Simulation summary

HSEsol run on LaEuPo₂ [P4/mmm, No. 123], [001], [100] shear strain component = +1.5% finished: density of states within about 0.2 eV of the Fermi energy = 0.324 states/eV per atom, spin polarisation of the electronic states near the Fermi level = 3.22 %, maximum local spin moment = 6.988 μ_B, strain energy Es = 0.344 meV per atom, shear stress = 0.203 GPa
DFT (PBEsol) run on Mn₂B₂Si [Cmmm, No. 65], -2.4% equibiaxial strain in (001), other strain components zero finished: density of states within about 0.2 eV of the Fermi energy = 0.514 states/eV per atom, strain energy Es = 24.07 meV per atom, mean in-plane stress σ∥ (positive = tensile) = -20.41 GPa
r2SCAN meta-GGA run on intermetallic Ru₂PtAl₃ [Cmmm, No. 65] finished: density of states within about 0.2 eV of the Fermi energy = 0.218 states/eV per atom, direction-averaged ωp = 5.239 eV, ρ0λ averaged over transport directions = 15.42 10⁻¹⁶ Ω m²
DFT-LDA run on CeRuAsO [P4/nmm] finished: density of states within about 0.2 eV of the Fermi energy = 1.737 states/eV per atom, spin polarisation of the electronic states near the Fermi level = 64.84 %, maximum local spin moment = 0.494 μ_B
DFT (PBEsol) run on strontium arsenide (SrAs₃) [C2/m, No. 12] finished: density of states within about 0.2 eV of the Fermi energy = 0.131 states/eV per atom
AM05 run on AlB₄N₄P [R3m, No. 160] finished: density of states within about 0.2 eV of the Fermi energy = 0.037 states/eV per atom
r2SCAN meta-GGA run on Ir3Co [Pm-3m] (remark: doubtful: a missing or small moment may come from starting with too little spin, or none) finished: density of states within about 0.2 eV of the Fermi energy = 1.366 states/eV per atom, mean Fermi velocity ⟨vF⟩ = 3.947 10⁵ m/s, direction-averaged ωp = 8.546 eV, ρ0λ averaged over transport directions = 3.995 10⁻¹⁶ Ω m²
HSE06 hybrid DFT run on manganese iridium cobalt germanide (MnIrCoGe) [F4̄3m, No. 216], P = 6 GPa finished: density of states within about 0.2 eV of the Fermi energy = 0.221 states/eV per atom, spin polarisation of the electronic states near the Fermi level = 51.59 %, maximum local spin moment = 3.810 μ_B
DFT (PBEsol) run on intermetallic MgScGa [P6₃/mmc, No. 194] finished: density of states within about 0.2 eV of the Fermi energy = 0.241 states/eV per atom
WC run on intermetallic Ta₂AgPt₅ [P4/mmm, No. 123] finished: density of states within about 0.2 eV of the Fermi energy = 0.410 states/eV per atom
HSE06 hybrid DFT run on intermetallic Ta₂V [I4/mmm, No. 139] finished: density of states within about 0.2 eV of the Fermi energy = 1.135 states/eV per atom, mean Fermi velocity ⟨vF⟩ = 5.257 10⁵ m/s
r2SCAN meta-GGA run on intermetallic Sc₂AgGa₃ [Pmm2, No. 25], P = 4 GPa finished: density of states within about 0.2 eV of the Fermi energy = 0.501 states/eV per atom
HSE06 hybrid DFT run on strontium nickel copper antimonide (Sr₂NiCuSb₂) [P6̄m2, No. 187], +2.4% biaxial strain parallel to (0001) finished: density of states within about 0.2 eV of the Fermi energy = 0.294 states/eV per atom, strain energy Es = 13.44 meV per atom, mean in-plane stress σ∥ (positive = tensile) = 3.304 GPa
DFT (PBEsol) run on intermetallic Mg₆AuGa [I4/mmm, No. 139] finished: density of states within about 0.2 eV of the Fermi energy = 0.335 states/eV per atom
HLE17 run on La₂PdZnAs₂O₂ [P4̄m2, No. 115], +1.6% biaxial strain parallel to (110) finished: density of states within about 0.2 eV of the Fermi energy = 0.519 states/eV per atom
r2SCAN+rVV10 run on Ta5Ru [C2/m] finished: density of states within about 0.2 eV of the Fermi energy = 0.661 states/eV per atom